AuCuSe [Cmcm] | r2SCAN | V/N 20.3 Å3/atom
TaCu3 [Fm-3m] | RPA@r²SCAN | enthalpy of formation 0.14 eV/atom